We ran DFT (r2SCAN) on Zr_{Hf} in trigonal HfTi₂N₃ in P-3m1 (25% Zr-doped) (remark: doubtful: the k-mesh, or the interpolation on it, may be too coarse) and found that its electronic density of states near the Fermi level (within about 0.4 eV) is 0.373 states/eV per atom.
When hexagonal ZrRuSi in P-62m is calculated with DFT (r2SCAN) (remark: doubtful: it includes the strain energy of another functional's geometry), the E_form is -0.99 eV atom⁻¹.
We ran DFT-PBEsol on the (001) surface of orthorhombic CoPt in Pmma (4.6 Å thick layer) and found that its magnetization M is 1.30 Bohr magnetons per atom.
When the (111) surface of face-centered cubic Ru (13.2 Å thick layer) is calculated with DFT (r2SCAN), the electron work function is 4.97 eV. In experiments on Ru (hcp, P63/mmc), the work function is 4.52 eV (photoelectric).
When the (010) surface of ZrTiSi2 in Pmc21 (10.4 Å film) is calculated with RPBE (remark: doubtful: it includes the strain energy of another functional's geometry), the specific surface energy is 2.19 J/m².
We ran PBE+D3 on the (110) surface of zinc blende AlP in F-43m (5.8 Å thick layer) and found that its EA is 5.15 eV.
We ran DFT (r2SCAN) on Mo_{Ta} in hexagonal TiTaSi₂ in P-6m2 (substituted fraction x = 1/9) (remark: doubtful) and found that its ΔE_sub is 0.16 eV.
We ran PET-OMat-S (machine-learned potential) on the (100) surface of monoclinic TaAsP in C2/m (11.9 Å thick layer) and found that its specific surface energy is 1.29 J/m².
We ran DFT-PBE on the (11-20) surface of rhombohedral NaBiS₂ in R-3m (6.1 Å thick layer) and found that its VBM depth below vacuum is 4.55 eV.
We ran PET-OMAD-S (machine-learned potential) on P substituting for Se (next to 2 Ti and 1 Zr) in ZrTiSe2Te2 in Pm (1 in 8) (remark: doubtful: it includes the strain energy of another functional's geometry) and found that its ΔE_sub is 1.32 eV.
We ran MACE-MPA-0 (machine-learned potential) on VWN2 in Imm2 and found that its lowest Γ-point phonon frequency excluding acoustic modes (imaginary reported as negative) is 161.6 cm^-1.
We ran DFT-PBEsol on the (100) surface of tetragonal Sr₂ScVO₆ in I4/m (5.5 Å thick layer) and found that its EA is 3.60 eV.
We ran DFT-PBEsol on orthorhombic Ga₃As₂N in Cmc2₁ and found that its average volume per atom is 18.1 Å³/atom.
We ran RPBE on the (010) surface of Ge2N2O in Cmc21 (5.8 Å film) (remark: doubtful: it includes the strain energy of another functional's geometry) and found that its specific surface energy is 1.28 J/m².
We ran DFT (LDA) on PdTiMoS6 in Cm and found that its electronic density of states near the Fermi level (within about 0.2 eV) is 0.214 states/eV per atom.
We ran DFT (r2SCAN) on I_{Se} in antifluorite Li₂Se (substituted fraction x = 1/16) and found that its calculated largest spacing between adjacent energy levels near the Fermi level is 3.302 eV and its calculated gap between the highest occupied and lowest unoccupied levels is 0.000 eV.
When ScSbTe3 in P2/m is calculated with r2SCAN+D3(BJ)-ATM, the average volume per atom is 31.7 Å³/atom.
When a (0001) film of MgAl2 (about 7 Å thick ({111} on the underlying cubic axes), with In for the outermost Al) is calculated with DFT-PBEsol, the electronic density of states near the Fermi level (within about 0.2 eV) is 0.500 states/eV per atom.
When the (10-10) surface of rhombohedral NiAl in R-3m (3.9 Å thick layer) is calculated with DFT-PBE, the average nearest-neighbour interatomic distance is 2.400 Å, the z_max − z_min of the slab's atomic positions is 2.637 Å and the minimum interatomic distance is 2.372 Å.
When the (001) surface of monoclinic WTiO₄ in P2₁/c (7.4 Å thick layer) is calculated with PET-OMat-S (machine-learned potential), the specific surface energy is 1.29 J/m².
When the (001) surface of TeO2 in P43212 (7.4 Å film) is calculated with DFT-PBEsol, the specific surface energy is 0.14 J/m².
We ran PET-OMat-S (machine-learned potential) on hexagonal Li₉Si₄ in P6₃/mmc and found that its compression modulus is 39 GPa.
When Sb_{Nb} in cubic Ba₂ZrNbO₆ in Fm-3m (substituted fraction x = 1/4) is calculated with DFT (LDA), the electronic density of states near the Fermi level (within about 0.4 eV) is 0.147 states/eV per atom.
We ran DFT-PBEsol on pyrite-type SiP2 in Pa-3 and found that its electronic density of states near the Fermi level (within about 0.4 eV) is 0.138 states/eV per atom.